crystal, case, functional, remark, result
Ti diffusion along the coincidence interface of Mo(110) with Si-terminated 3C-SiC(111), "coincidence-site match of 6:5 surface cells, θ = 19.5°, SiC strain 2.3%, 0.2%", RPBE, the same calculation in r2SCAN missed its lab check; an idealized interface; may depend on the cell's width, migration barrier of the Ti interstitial or interstitialcy (along [-111]) 1.16 eV; migration barrier of the Ti interstitial or interstitialcy (along [1-12]) 1.16 eV
Ti diffusion along the (21-31) twin boundary in hcp Ru, -, r²SCAN, this method missed its lab check; may depend on the cell's width, "migration barrier of the Ti interstitial or interstitialcy (along [-12-1-3]) 1.27 eV; migration barrier of the Ti interstitial or interstitialcy (in the plane, perpendicular to [-12-1-3]) 1.54 eV"